Computed values

S₂Ta (P3m1) | r2SCAN+rVV10 | net moment: 0.00 μB/atom
glaserite K₁.₅Na₀.₅SO₄ | HSE | net moment: 0.00 μB/atom
B₂ReTi₂ (P4/mbm) | r²SCAN | net moment: 0.00 μB/atom
Ba₄Bi₅Te₃ (P4/mmm) | r²SCAN | net moment: 0.00 μB/atom
B₂CTh (R-3m) | r²SCAN | net moment: 0.00 μB/atom
O₂Pt (R-3m) | r2SCAN+rVV10 | net moment: 0.00 μB/atom
AgFPbSe (P4/nmm) | r2SCAN+rVV10 | net moment: 0.00 μB/atom
cubic perovskite O₃SrTa (Pm-3m) | r²SCAN | net moment: 0.00 μB/atom
BaO₃Se (P2₁/m) | r2SCAN+rVV10 | net moment: 0.00 μB/atom
S₅SeTa₃ (P31m) | r2SCAN+rVV10 | net moment: 0.00 μB/atom
Nb6ReRh (Pm-3) | r²SCAN | net moment: 0.00 μB/atom
CaIn₂Na₄ (C2/m) | r²SCAN | net moment: 0.00 μB/atom
H₆NaRhSc (F-43m) | r²SCAN | net moment: 0.00 μB/atom
CaNa₂O₈S₂ (C2/c) | r²SCAN | net moment: 0.00 μB/atom
Cl₃GeLi (P6₃) | r²SCAN | net moment: 0.00 μB/atom
CsKP₃ (Fmmm) | GGA-PBE | net moment: 0.00 μB/atom
Al₄Pt₄Si₃ (P-43m) | r²SCAN | net moment: 0.00 μB/atom
BaN₂Nb (P4/nmm) | r²SCAN (remark: the magnetic order is undecided) | net moment: 0.10 μB/atom
Ba₃Bi₄NaO₁₂ (Im-3m) | r²SCAN | net moment: 0.00 μB/atom
In₇LuP₈S₃₂ (I-4) | r2SCAN+rVV10 | net moment: 0.00 μB/atom
B₂Os₂Y (Fddd) | r²SCAN | net moment: 0.00 μB/atom
Ba₃Ga₃PbSr₂Zn₂ (P-6m2) | r²SCAN | net moment: 0.00 μB/atom
ordered Hg₀.₂₅Zn₀.₇₅Te (I-42m) | r2SCAN+rVV10 | net moment: 0.00 μB/atom
cubic Nb₃Sn | r²SCAN | net moment: 0.00 μB/atom
Se₄Tl₃ (Fd-3m) | r²SCAN | net moment: 0.00 μB/atom
C₃Mo₄ (P-6m2) | r²SCAN | net moment: 0.00 μB/atom
AlVO4 (F-43m) | PBE0 | net moment: 0.00 μB/atom
KNa4InO4 (P-42m) | r²SCAN | net moment: 0.00 μB/atom
AgAl₂AuTe₄ (I-4) | r²SCAN | net moment: 0.00 μB/atom
Cs4SnSiP4 (C2) | r2SCAN+rVV10 | net moment: 0.00 μB/atom
Ca₂Na₂O₁₀Ta₃ (I4/mmm) | r2SCAN+rVV10 | net moment: 0.00 μB/atom
cation-ordered rock salt Li₃NbO₄ | r2SCAN+rVV10 | net moment: 0.00 μB/atom